First-principles data

PBEsol ΔSCF on r2SCAN+rVV10 geometries run on pristine NiAl(110), surface Ni atom (bonded to H, 6 Al and 4 Ni, and to Al of the adsorbate; 0.1 Å above the adsorbate-free surface's top heavy atom; one of 2 alike) beside intact adsorbed AlH3(NMe3), adsorption density 1.08 nm⁻² (remark: its lab check passed, but had no case like this) finished: Ni 2p3/2 core-level binding energy relative to EF (calibrated against one experimental peak) = 853.19 eV, Ni 2p3/2 chemical shift referenced to the substrate's own Ni 2p3/2 line = 0.32 eV
r2SCAN ΔSCF on r2SCAN+rVV10 geometries run on bare NiSi(010), in the setting Pnma, whose b is the shortest axis, surface Ni atom (bonded to H and 4 Si, and to Si of the adsorbate; 0.3 Å above the adsorbate-free surface's top heavy atom) beside intact adsorbed SiH(NMe2)3, coverage 0.89 per nm² (remark: its lab check passed, but had no case like this; the thin slab distorts; the surface is metastable, as it has a lower form; its calibration, in a metal, may not carry over; at best metastable, as a reacted form is lower) finished: Ni 2p3/2 core-level binding energy relative to EF (calibrated against one experimental peak) = 853.81 eV